HSE06 gives AuOTeY [Cmme, #67] a calculated band gap of 0.9 eV. r2SCAN predicts that CoRh2Ru [Pmmm, #47] has a plasma frequency of 5.15 eV, a rms Fermi velocity of 3.64 ×10⁵ m/s, a resistivity times mean free path of 7.39 ×10⁻¹⁶ Ω m², a lowest plasma frequency of 3.96 eV, a highest plasma frequency of 6.66 eV and a resistivity times mean free path along best axis of 4.87 ×10⁻¹⁶ Ω m². r2SCAN predicts that CuNi5Pd6 [Immm, #71] has a magnetisation of 0.47 T and a spin polarisation at Fermi level of -76 %. r2SCAN predicts that Ca2InNSn [P4/mmm, #123] has a plasma frequency of 3.77 eV, a rms Fermi velocity of 6.29 ×10⁵ m/s, a resistivity times mean free path of 24.4 ×10⁻¹⁶ Ω m², a lowest plasma frequency of 3.56 eV, a highest plasma frequency of 4.15 eV and a resistivity times mean free path along best axis of 20.4 ×10⁻¹⁶ Ω m². r2SCAN+rVV10 gives AgTe4Y5 [I4/m, #87] a shear modulus of 33.7 GPa, a Young's modulus of 85.9 GPa, a Poisson ratio of 0.28, a density of 6.19 g/cm³, a hydrostatic bulk modulus of 63.8 GPa and a universal anisotropy index of 1.8. r2SCAN predicts that F12Mg3Rb2Y [R-3m, #166] has a nearest neighbours (Mg–F) of 1.95 Å, a nearest neighbours (Y–F) of 2.17 Å and a nearest neighbours (Rb–F) of 3.12 Å. r2SCAN+rVV10 predicts that ordered Sb2Te1.5Se1.5 [Cm, #8] has an elastic constant (C11) of 33.9 GPa, an elastic constant (C12) of 15.9 GPa, an elastic constant (C13) of 19.7 GPa, an elastic constant (C22) of 84.5 GPa, an elastic constant (C23) of 23.1 GPa and an elastic constant (C33) of 77.3 GPa. r2SCAN predicts that BPd2 [Pnnm, #58] has a bulk modulus of 186 GPa. r2SCAN gives AgCdF6In [P4_2nm, #102] a volume of 16 Å³ per atom. r2SCAN+rVV10 gives In2Te3 (diindium tritelluride) [Cc, #9] a gap slope with pressure of 35.1 meV/GPa, a calculated gap slope with log volume of -0.84 eV, a calculated least direct gap slope with log volume of -0.84 eV and a hydrostatic bulk modulus of 24.0 GPa. r2SCAN predicts that AuPd2V [P4/mmm, #123] has a volume of 15 Å³ per atom. r2SCAN predicts that LiLuO12P4 [C2/c, #15] has an electrons per atom (filled shells, O 2p) of 5.0 and a band centre from the valence band top (filled shells, O 2p) of -2.65 eV.